Calculated properties

With r²SCAN, we obtain for silver gold tin antimonide (Ag₂Au₂SnSb) (space group P4mm, #99) (remark: doubtful: the cell and its end members may not have kept one structure) an alloy formation enthalpy from the P4mm parent compounds Ag₄SnSb and Au₄SnSb of -59.94 meV per atom.